crystal	case	theory	remark	result
amorphous In-Ga-Zn oxide (In:Ga:Zn = 2:1:2)	O atom (neighbours Ga at 1.83 Å (which has 4 O), Ga at 1.83 Å (4 O), In at 2.14 Å (6 O)), defect-free, quenched sample 3, 1 eV broadening, energy scale calibrated to ZnO's measured peak	r2SCAN with half a core hole	not checked against measurements; a learned potential made the glass	absorption cross-section at the only O K-edge peak 1.52 Mb
a-InGaZnO₄ model prepared by cooling at 270 K/ps	O atom (neighbours Ga at 1.87 Å (which has 5 O), In at 2.05 Å (5 O), In at 2.14 Å (6 O); 1.94 Å from the defect) at an O vacancy (charge +2; the missing O was bonded to 3 In; nearest metals In at 2.3 Å, In at 2.5 Å, In at 2.7 Å, In at 3.2 Å and Ga at 3.5 Å), 1 eV broadening, energy scale calibrated to ZnO's measured peak	LAK with a full core hole on r2SCAN geometries	not checked against measurements; a learned potential made the glass	peak absorption cross section at the oxygen K edge (1st peak out of 4) 0.78 Mb; σ_abs at O K-edge peak 2 of 4 0.66 Mb; σ_peak (O K-edge XAS, peak 3 of 4) 0.89 Mb; photoabsorption cross-section σ at O K-edge peak 4 of 4 0.37 Mb
non-crystalline In-Ga oxide of metal composition In:Ga = 1:1	O atom (neighbours Ga at 1.86 Å (which has 4 O), In at 2.23 Å (6 O), In at 2.31 Å (5 O), In at 2.31 Å (6 O)), defect-free, quenched sample 3, 1 eV broadening, energy scale calibrated to ZnO's measured peak	r2SCAN with a full core hole	not checked against measurements; a learned potential made the glass	peak absorption cross section at the oxygen K edge (1st peak out of 3) 1.06 Mb; σ_abs at O K-edge peak 2 of 3 0.94 Mb; σ_peak (O K-edge XAS, peak 3 of 3) 0.54 Mb
amorphous In-Ga-Zn-O (In:Ga:Zn = 10:1:1)	O atom (neighbours In at 2.07 Å (which has 6 O), In at 2.12 Å (6 O), In at 2.21 Å (6 O), Zn at 2.30 Å (5 O)), defect-free, quenched sample 3, 1 eV broadening, energy scale calibrated to ZnO's measured peak	r2SCAN with a full core hole	not checked against measurements; a learned potential made the glass	peak absorption cross section at the oxygen K edge (1st peak out of 2) 1.02 Mb; σ_abs at O K-edge peak 2 of 2 0.79 Mb
amorphous In-Ga-Zn-O (In:Ga:Zn = 1:2:1)	mean spectrum of 8 random O atoms, defect-free, quenched sample 3, 1 eV broadening, energy scale calibrated to ZnO's measured peak	r2SCAN with a full core hole	not checked against measurements; a learned potential made the glass	peak absorption cross section at the oxygen K edge (1st peak out of 2) 1.06 Mb; σ_abs at O K-edge peak 2 of 2 0.76 Mb
amorphous In-Ga-Zn-O (In:Ga:Zn = 1:3:2)	O atom (neighbours Ga at 1.85 Å (which has 4 O), Ga at 1.85 Å (4 O), Zn at 1.89 Å (3 O); 2.84 Å from the defect) at an O vacancy (charge 0; the missing O was bonded to 2 Ga and 1 Zn; nearest metals Ga at 1.5 Å, Ga at 1.8 Å, Zn at 2.7 Å, Ga at 3.4 Å and Zn at 3.5 Å), 1 eV broadening, energy scale calibrated to ZnO's measured peak	r2SCAN with half a core hole	not checked against measurements; a learned potential made the glass	peak absorption cross section at the oxygen K edge (1st peak out of 3) 1.21 Mb; σ_abs at O K-edge peak 2 of 3 1.46 Mb; σ_peak (O K-edge XAS, peak 3 of 3) 0.75 Mb
Ga₂O₃ in the amorphous state	O atom (of a hydroxyl; neighbours Ga at 1.86 Å (which has 5 O), Ga at 1.95 Å (5 O); H at 0.970 Å; 0.97 Å from the defect) at interstitial H (charge +1; as a hydroxyl; nearest metals Ga at 2.3 Å, Ga at 2.3 Å, Ga at 2.8 Å, Ga at 2.8 Å and Ga at 3.2 Å), 1 eV broadening, energy scale calibrated to ZnO's measured peak	LAK with a full core hole on r2SCAN geometries	not checked against measurements; a learned potential made the glass	peak absorption cross section at the oxygen K edge (1st peak out of 2) 1.51 Mb; σ_abs at O K-edge peak 2 of 2 1.19 Mb
amorphous In-Ga-Zn-O (In:Ga:Zn = 5:1:3)	O atom (of a hydroxyl; neighbours In at 2.21 Å (which has 6 O), In at 2.25 Å (5 O), In at 2.37 Å (6 O); H at 1.000 Å; 1.0 Å from the defect) at interstitial H (charge +1; as a hydroxyl; nearest metals Zn at 2.3 Å, In at 2.6 Å, In at 2.7 Å, In at 2.8 Å and In at 2.9 Å), 1 eV broadening, energy scale calibrated to ZnO's measured peak	r2SCAN with a full core hole	not checked against measurements; a learned potential made the glass	peak absorption cross section at the oxygen K edge (1st peak out of 3) 0.80 Mb; σ_abs at O K-edge peak 2 of 3 0.76 Mb; σ_peak (O K-edge XAS, peak 3 of 3) 1.08 Mb
non-crystalline In-Zn oxide of metal composition In:Zn = 1:3	O atom (neighbours Zn at 1.89 Å (which has 4 O), Zn at 1.98 Å (5 O), In at 2.13 Å (6 O), In at 2.22 Å (4 O); 3.19 Å from the defect) at an O vacancy (charge 0; the missing O was bonded to 2 In and 2 Zn; nearest metals Zn at 1.5 Å, In at 1.9 Å, In at 2.4 Å, Zn at 2.6 Å and Zn at 3.0 Å), 1 eV broadening, energy scale calibrated to ZnO's measured peak	r2SCAN with half a core hole	not checked against measurements; a learned potential made the glass; it may ionize in a larger cell; includes a lasting rearrangement of the glass	peak absorption cross section at the oxygen K edge (1st peak out of 2) 1.13 Mb; σ_abs at O K-edge peak 2 of 2 0.47 Mb
amorphous In-Ga-Zn-O (In:Ga:Zn = 4:2:3)	O atom (neighbours In at 2.03 Å (which has 6 O), In at 2.07 Å (5 O), In at 2.08 Å (5 O)), defect-free, quenched sample 1, 1 eV broadening, energy scale calibrated to ZnO's measured peak	r2SCAN with a full core hole	not checked against measurements; a learned potential made the glass	peak absorption cross section at the oxygen K edge (1st peak out of 3) 1.02 Mb; σ_abs at O K-edge peak 2 of 3 0.65 Mb; σ_peak (O K-edge XAS, peak 3 of 3) 0.68 Mb
amorphous In-Ga-Zn oxide (In:Ga:Zn = 2:1:1)	O atom (neighbours Ga at 1.84 Å (which has 4 O), In at 2.10 Å (5 O), In at 2.17 Å (5 O)), defect-free, quenched sample 1, 1 eV broadening, energy scale calibrated to ZnO's measured peak	r2SCAN with half a core hole	not checked against measurements; a learned potential made the glass	peak absorption cross section at the oxygen K edge (1st peak out of 2) 1.13 Mb; σ_abs at O K-edge peak 2 of 2 0.88 Mb
amorphous In-Ga-Zn oxide (In:Ga:Zn = 3:1:1)	O atom (neighbours Ga at 1.87 Å (which has 4 O), In at 2.13 Å (5 O), In at 2.16 Å (5 O)), defect-free, quenched sample 4, 1 eV broadening, energy scale calibrated to ZnO's measured peak	r2SCAN with half a core hole	not checked against measurements; a learned potential made the glass	peak absorption cross section at the oxygen K edge (1st peak out of 4) 1.09 Mb; σ_abs at O K-edge peak 2 of 4 1.09 Mb; σ_peak (O K-edge XAS, peak 3 of 4) 0.63 Mb; photoabsorption cross-section σ at O K-edge peak 4 of 4 0.52 Mb